Computed values

dihafnium sulfide in P6_3/mmc, #194, +2.4% biaxial strain in the (10-10) plane; HSE12s+SOC; theoretical energy gap 0.00 eV
Ga3AlN2As2 in R3m, on the lattice of Ga3AlN2P2; HSE06; theoretical energy gap 0.00 eV
CaHe2HfF6 in Fm-3m, #225; HSE06; theoretical energy gap 10.12 eV
Cd4SnSSe4 in R3m, #160, on the lattice of Pb4SnSSe4; HSE06; theoretical energy gap 0.93 eV